Calculated properties

When RuPd5 (P-62m) is calculated with HSE06 hybrid DFT (remark: without LO-TO splitting), the top optical phonon is 203 cm-1.